RPBE-D3//r2SCAN+rVV10 predicts that HCl on hydroxylated monoclinic HfO$_2$($\bar{1}$11) with 2.3 terminal and 2.3 bridging OH per nm² (not dissociated, surface concentration 0.76E14 cm-2) (remark: not checked against measurements; at best metastable, as a reacted form is lower in r2SCAN+rVV10) has a ΔE$_{ads}$ (negative means binding) of -0.47 eV. r2SCAN+rVV10 predicts that BF$_3$ on O-capped TiN(111), one full O layer on the next layer's N sites (not dissociated, surface concentration 1.08E14 cm-2) (remark: not checked against measurements; an idealized termination) has a ΔE$_{ads}$ (negative means binding) of -0.36 eV. RPA@PBEsol//r2SCAN+rVV10 predicts that adsorbed AlCl₃ on 4H-SiC(0001):OH with every surface Si site bearing one OH (coverage 1.02 per nm², intact) (remark: not checked against measurements; an idealized termination; counts from the monomer, though the vapour can be largely dimers) has a ΔE$_{ads}$ (negative means binding) of -1.37 eV. ωB97M-V//r2SCAN+rVV10 gives octafluorocyclobutane adsorbed on bare bixbyite Y2O3(111) (not dissociated, surface concentration 0.52E14 cm-2) (remark: not checked against measurements) a ΔE$_{ads}$ (negative means binding) of -0.69 eV.